Calculated properties

With LAK on r²SCAN geometries, we obtain for an O atom (bonded to 1 In, 1 Ga and 1 Zn at 1.82 to 2.20 Å) in reduced-density amorphous InGaZnO₄ (ρ = 4.75 g cm⁻³) (melt-quench model no. 6, without defects) (remark: such values missed their lab check; a learned potential made the glass) a quadrupole coupling C_Q of ¹⁷O of 5.34 MHz.